compound & space group & system & method & band gap of the bands used, in HSE06 with spin-orbit coupling, negative for an overlap [eV] \\
\hline
BiTaO4 & Pnna & temperature: 600, bands: hse06, doping: 19 & r2SCAN's bands fitted to HSE06's (with spin-orbit coupling) & 4.16 \\
rhombohedral BiSb$_{3}$Te$_{6}$ & R3m & temperature: 600, bands: hse06, doping: 19 & r2SCAN's bands fitted to HSE06's (with spin-orbit coupling) & 0.07 \\
tetragonal CuAlTe$_{2}$ (copper aluminum ditelluride) & I$\bar{4}$2d & temperature: 600, bands: hse06, doping: 19 & r2SCAN's bands fitted to HSE06's (with spin-orbit coupling) & 2.07 \\
hexagonal InGa$_{3}$Te$_{4}$ & P6$_{3}$mc & temperature: 600, bands: hse06, doping: 19 & r2SCAN's bands fitted to HSE06's (with spin-orbit coupling) & 0.79 \\
triclinic BiZn$_{2}$VO$_{6}$ & P$\bar{1}$ & temperature: 600, bands: hse06, doping: 19 & r2SCAN's bands fitted to HSE06's (with spin-orbit coupling) & 3.98 \\
monoclinic Mg$_{4}$SiS$_{6}$ & Cc & - & r2SCAN's bands fitted to HSE06's (with spin-orbit coupling) & 3.81 \\
tetragonal MgHgCd$_{2}$Te$_{4}$ & I$\bar{4}$2m & temperature: 600, bands: hse06, doping: 19 & r2SCAN's bands fitted to HSE06's (with spin-orbit coupling) & 1.32 \\
Au2InGaO4 & P-3m1 & temperature: 600, bands: hse06, doping: 21 & r2SCAN's bands fitted to HSE06's (with spin-orbit coupling) & 0.81 \\
Bi2SnTe4 & R-3m & temperature: 600, bands: hse06, doping: 20 & r2SCAN's bands fitted to HSE06's (with spin-orbit coupling) & 0.06 \\
zinc blende GeSi & - & - & r2SCAN's bands fitted to HSE06's (with spin-orbit coupling) & 1.04 \\
orthorhombic Na$_{2}$AuSb & Cmcm & temperature: 600, bands: hse06, doping: 19 & r2SCAN's bands fitted to HSE06's (with spin-orbit coupling) & 0.55 \\
orthorhombic RbSb & P2$_{1}$2$_{1}$2$_{1}$ & temperature: 600, bands: hse06, doping: 19 & r2SCAN's bands fitted to HSE06's (with spin-orbit coupling) & 1.04 \\
AgZnInSe3 & Cm & temperature: 900, bands: hse06, doping: 19 & r2SCAN's bands fitted to HSE06's (with spin-orbit coupling) & 0.90 \\
monoclinic As$_{2}$TeSe$_{2}$ & C2/m & temperature: 600, bands: hse06, doping: 19 & r2SCAN's bands fitted to HSE06's (with spin-orbit coupling) & 0.92 \\
Cu2ZnSnS4 & Pmn21 & temperature: 300, bands: hse06, doping: 19 & r2SCAN's bands fitted to HSE06's (with spin-orbit coupling) & 1.22 \\
cubic SrLa$_{2}$O$_{4}$ & Fd$\bar{3}$m & temperature: 900, bands: hse06, doping: 21 & r2SCAN's bands fitted to HSE06's (with spin-orbit coupling) & 5.11 \\
AlS & P63/mmc & temperature: 600, bands: hse06, doping: 19 & r2SCAN's bands fitted to HSE06's (with spin-orbit coupling) & 2.10 \\
alpha-GeSe & Pnma & temperature: 900, bands: hse06, doping: 20 & r2SCAN's bands fitted to HSE06's (with spin-orbit coupling) & 1.36 \\
rock-salt CdS & Fm-3m & temperature: 600, bands: hse06, doping: 21 & r2SCAN's bands fitted to HSE06's (with spin-orbit coupling) & 1.23 \\
rhombohedral Sb$_{2}$TeSe$_{2}$ & R3m & temperature: 600, bands: hse06, doping: 19 & r2SCAN's bands fitted to HSE06's (with spin-orbit coupling) & 0.32 \\
rock salt lithium chloride & Fm$\bar{3}$m & temperature: 900, bands: hse06, doping: 21 & r2SCAN's bands fitted to HSE06's (with spin-orbit coupling) & 7.74 \\
Y3CuSnSe7 & No. 173 & temperature: 900, bands: hse06, doping: 19 & r2SCAN's bands fitted to HSE06's (with spin-orbit coupling) & 1.87 \\
trigonal CaMg$_{5}$Sb$_{4}$ & P$\bar{3}$m1 & temperature: 900, bands: hse06, doping: 19 & r2SCAN's bands fitted to HSE06's (with spin-orbit coupling) & 0.67 \\
orthorhombic Cu$_{3}$TaTe$_{2}$Se$_{2}$ & Cmm2 & temperature: 600, bands: hse06, doping: 19 & r2SCAN's bands fitted to HSE06's (with spin-orbit coupling) & 1.73 \\
rhombohedral CdZn$_{4}$S$_{5}$ & R3m & - & r2SCAN's bands fitted to HSE06's (with spin-orbit coupling) & 2.73 \\
triclinic Ge$_{8}$Se$_{7}$S & P$\bar{1}$ & temperature: 600, bands: hse06, doping: 19 & r2SCAN's bands fitted to HSE06's (with spin-orbit coupling) & 1.39 \\
ottemannite tin sesquisulfide & Pnma & temperature: 600, bands: hse06, doping: 19 & r2SCAN's bands fitted to HSE06's (with spin-orbit coupling) & 1.05 \\
zinc-blende ZnS & F-43m & - & r2SCAN's bands fitted to HSE06's (with spin-orbit coupling) & 3.40 \\
rhombohedral Ba$_{4}$PdO$_{6}$ & R$\bar{3}$c & temperature: 900, bands: hse06, doping: 19 & r2SCAN's bands fitted to HSE06's (with spin-orbit coupling) & 2.89 \\
SrCu2GeSe4 & Ama2 & temperature: 600, bands: hse06, doping: 19 & r2SCAN's bands fitted to HSE06's (with spin-orbit coupling) & 1.70 \\
monoclinic Cs$_{2}$Ti$_{4}$O$_{9}$ (cesium tetratitanate) & C2/m & - & r2SCAN's bands fitted to HSE06's (with spin-orbit coupling) & 4.75 \\
Föppl-structure lithium peroxide & - & - & r2SCAN's bands fitted to HSE06's (with spin-orbit coupling) & 4.44 \\